DFT results

## AgMn2S4 (P2/m)
r2SCAN results
mean Bader basin volume (Ag): 18.5 Å³
mean Bader basin volume (Mn): 9.6 Å³
mean Bader basin volume (S): 24.0 Å³

## Sr3RhTi2O9 (P-3m1)
r2SCAN results
mean Bader basin volume (Sr): 15.5 Å³
mean Bader basin volume (Rh): 10.2 Å³
mean Bader basin volume (Ti): 6.7 Å³
mean Bader basin volume (O): 12.1 Å³

## HfZrTiRh (Imm2)
r2SCAN results
mean Bader basin volume (Hf): 17.4 Å³
mean Bader basin volume (Zr): 17.4 Å³
mean Bader basin volume (Ti): 13.8 Å³
mean Bader basin volume (Rh): 24.9 Å³

## LiCe2Ag3S6 (C2/m)
r2SCAN results
mean Bader basin volume (Li): 4.0 Å³
mean Bader basin volume (Ag): 18.8 Å³
mean Bader basin volume (Ce): 18.3 Å³
mean Bader basin volume (S): 25.8 Å³

## Sc4NiPt2Zn (R-3m)
r2SCAN results
mean Bader basin volume (Sc): 10.6 Å³
mean Bader basin volume (Ni): 19.4 Å³
mean Bader basin volume (Pt): 28.7 Å³
mean Bader basin volume (Zn): 19.3 Å³

## Gd2Si2O7 (gadolinium pyrosilicate) (P2_1/c)
r2SCAN results
mean Bader basin volume (Gd): 15.1 Å³
mean Bader basin volume (Si): 2.8 Å³
mean Bader basin volume (O): 15.8 Å³

## C14H10BrMnN2O3S (P-1)
r²SCAN+rVV10 results
mean Bader basin volume (Br): 39.5 Å³

## Fe2Cu2Al3 (Cmmm)
r2SCAN results
mean Bader basin volume (Fe): 15.2 Å³
mean Bader basin volume (Cu): 15.5 Å³
mean Bader basin volume (Al): 9.4 Å³